With HSE06, we obtain for a (100)-oriented slab of SnFr$_2$I$_4$ (thickness t ≈ 12 Å (ordered-cell indices), Br substitution at the outermost I sites) a computed smallest direct gap of 2.154 eV.
With r2SCAN, we obtain for a neutral Bi vacancy in a sheet of Bi2In3SbTe9 (30-atom cell) a height between the outermost atoms of 7.419 Å, a mean outward shift of the defect site's first shell of neighbours of -0.491 Å and a largest shift of a host atom of 2.710 Å.
Calculations on W substituting for Ti in TiRh3 in Pm-3m (1 in 8) with r2SCAN yield a lattice constant a of 3.822 Å, a mean distance from the doped site to its 12 nearest neighbours of 2.689 Å and a change in volume per atom of 0.077 %.
Calculations on a (001)-oriented slab of Co$_3$Ru$_2$ (slab thickness ca. 13 Å, Miller indices {110} in the underlying cubic lattice, Ir substitution at the outermost Ru positions) with HSE06 (remark: doubtful) yield a work function of 4.7 eV.
Calculations on the Ba$_{\mathrm{K}}$ defect (12-fold site) in CrK$_3$O$_8$ in I-42m (site fraction 1/6) with r2SCAN yield a lattice constant a of 6.708 Å, a lattice constant c of 7.604 Å, a mean distance from the doped site to its 12 nearest neighbours of 2.894 Å and a change in volume per atom of 1.063 %.
Calculations on the (010) surface of Al$_5$Ni$_2$La in Immm (7.0-Å-thick slab) with r2SCAN yield a work function of 3.9 eV.
With mBEEF, we obtain for Zn$_2$Hg$_3$CdS$_6$ in P3m1 (remark: doubtful: it includes the strain energy of another functional's geometry) an energy of formation of -0.5 eV/atom.
With HISS, we obtain for Ga$_3$Pd$_2$RhMg$_3$ in P-62m a density of states within about 0.4 eV of the Fermi level of 0.313 states/eV per atom.
With HSE06, we obtain for GaB$_4$P$_5$ in Imm2 a computed widest gap near the Fermi level of 1.044 eV and a computed gap between filled and empty levels of 1.044 eV.
With HSE06, we obtain for the Pt$_{\mathrm{Cu}}$ defect in CuIrBa$_2$ in R3m (site fraction 1/7) a density of states within about 0.4 eV of the Fermi level of 0.490 states/eV per atom.
Calculations on Hf2Nb2Se3STe4 in P1 with LDA (remark: doubtful: the average over energy may be far from the value at the Fermi level itself, and can even change the other way) yield a density of states within about 0.4 eV of the Fermi level of 0.509 states/eV per atom.
With optB88-vdW, we obtain for the Ir$_{\mathrm{Sn}}$ defect (6-fold site) in Sn$_3$O$_4$ in P2$_1$/c (site fraction 1/12) (remark: doubtful: it includes the strain energy of another functional's geometry) a substitution energy of 2.7 eV.
With PBEsol+SOC, we obtain for the (100) surface of InPd$_2$Np$_2$ in P4/mbm (3.8-Å-thick slab) (remark: not the ground state) a work function of 3.3 eV.
Calculations on a neutral Co-on-Rh antisite (next to 2 Co and 10 Rh) in Rh7Co in Fm-3m (32-atom cell) with r2SCAN (remark: not the ground state; doubtful) yield a net spin moment of the cell of 17.93 μB.
With SevenNet-l3i5 (machine-learned potential), we obtain for the (100) surface of AcHO2 in P21 (12.7 Å film) (remark: doubtful) a surface energy of 0.4 J/m2.
Calculations on Al$_5$GaSrBa$_4$ in P-6m2 with r2SCAN yield a lattice constant a of 6.020 Å and a lattice constant c of 11.01 Å.
Calculations on the (10-10) surface of Rh2Ga2Ge in P-3m1 (7.2 Å film) with PBEsol yield a work function of 4.6 eV.
With PBEsol+DMFT, we obtain for Lu substituting for Y in YFeC in P42/mmc (1 in 8) a largest lasting moment of a d shell in the paramagnet of 1.348 μB and a largest instantaneous moment of a d shell of 2.074 μB.
Calculations on the P$_{\mathrm{S}}$ defect in GaInSSe in C2/m (site fraction 1/6) with r2SCAN+D3(BJ) yield a computed widest gap near the Fermi level of 1.149 eV and a computed gap between filled and empty levels of 0.000 eV.
Calculations on Si$_6$Ge$_5$S in P3m1 (widely separated impurity pair) with PET-OMat-S (machine-learned potential) yield an interaction energy of the pair (negative for attraction) of 0.287 eV.
With r2SCAN, we obtain for vanadium at the W position (site 1 of 5) in MoW$_5$Ta in Fmm2 (5% V doping) a lattice constant a of 3.170 Å, a lattice constant b of 4.505 Å, a lattice constant c of 31.39 Å, a mean distance from the doped site to its 8 nearest neighbours of 2.728 Å and a change in volume per atom of -0.607 %.
Calculations on a neutral vanadium self-interstitial in VPbAsO$_6$ in P312 (supercell of 27 atoms) with r2SCAN yield a net spin moment of the cell of 5 μB and a largest spin moment on one atom of 1.627 μB.
Calculations on the (110) surface of Ni$_2$PtCo in P4mm (5.5-Å-thick slab) with HSE06 yield a net moment of 1.1 μB/atom.
Calculations on the (110) surface of SrCa2Zn3 in P4/mmm (5.2 Å film) with BLYP yield a computed band gap of 0.0 eV.